First-principles data

Compound  Space group  System  Theory  Remark  Surface energy γ [J m-2]
LiAlO2  I41/amd  (110) surface, 9.6 Å film  DFT (LDA)  doubtful: it includes the strain energy of another functional's geometry  2.29
Zn3SSe2  Cc  (010) surface, 11.8 Å film  PET-OMat-S (machine-learned potential)  -  0.35